Calculated properties

## reduced-density amorphous InGaZnO4 (ρ = 5.53 g cm⁻³), O atom (of a hydroxyl; neighbours Ga at 1.87 Å (which has 4 O), In at 2.22 Å (6 O); H at 0.980 Å; 0.98 Å from the defect) at interstitial H (charge +1; as a hydroxyl; nearest metals Ga at 2.4 Å, In at 2.7 Å, Ga at 2.8 Å, Zn at 2.9 Å and Ga at 2.9 Å)
r2SCAN meta-GGA results
remark: such values missed their lab check; a learned potential made the glass
quadrupole coupling C_Q of ¹⁷O: -5.82 MHz
field-gradient asymmetry η: 0.63